Simulation summary

When SeTe3W2 (space group C2/m) is calculated with rev-vdW-DF2, the calculated minimum direct band gap is 0.976 eV.